DFT results

compound & symmetry & functional & result & observed \\
\hline
CuIn3Se5 & P1 & HSE06 & theoretical min. direct gap 1.19 eV; theoretical electronic band gap E_g with SOC included 1.12 eV & CuIn3Se5 (ordered vacancy compound): band gap = 1.21 eV \\
InMgScSe4 & Imma & HSE06 & theoretical min. direct gap 1.65 eV & - \\